First-principles data

## La3Au [P4/mmm, No. 123]
PET-OMat-S (machine-learned potential) results
incompressibility: 31 GPa

## Al3P2As [P3m1, No. 156], under 3 GPa
N12-SX results
calculated E_gap: 2.05 eV